r2SCAN+rVV10 gives an S vacancy near the interface of h-BN on monolayer MoS2 (1.5 Å into the monolayer MoS2 from interface 1) (remark: one site in one model; one charge is only metastable; includes a wider rearrangement of the stack; a broken-symmetry spin state; the same calculation in HSE06 missed its lab check) a transition level above valence band of monolayer MoS2 (-1/-2) of 2.04 eV.
TASK gives an O vacancy near the interface of amorphous SiO2 on monolayer MoS2 (3.2 Å into the amorphous SiO2 from interface 2, at a site bonded to 2 Si) (remark: one site in one model; one charge is only metastable; the same calculation in HSE06 missed its lab check) a transition level above valence band of monolayer MoS2 (+1/0) of -1.24 eV.
r2SCAN+rVV10 predicts that S_O near the interface of monolayer MoS2 capped with amorphous HfO2 (interface 2, depth 0.9 Å into a-HfO2, 3 hafnium neighbors) (remark: one site in one model; a nearby site is lower; a lower state of another sort isn't counted; includes a wider rearrangement of the stack; not converged with the cell's size; an unsure charge correction; the same calculation in HSE06 missed its lab check) has a transition level above valence band of monolayer MoS2 (+6/+2) of 1.03 eV.
HSE06+D3(BJ) gives an extra oxygen atom in an interstitial position near the boundary between Al2O3 (amorphous) and MoS2 (monolayer) (distance to interface 1 = 5.5 Å, in a-Al2O3, local coordination 2 Al + 1 O at q = +1, 3 Al at q = -2) (remark: one site in one model; a metastable level; its depth differs with its charge; this method missed its lab check) a transition level above valence band of monolayer MoS2 (0/-1) of 1.24 eV, a transition level below conduction band of monolayer MoS2 (0/-1) of 0.88 eV, a transition level above valence band of amorphous Al2O3 (0/-1) of 2.02 eV and a transition level below conduction band of amorphous Al2O3 (0/-1) of 3.41 eV.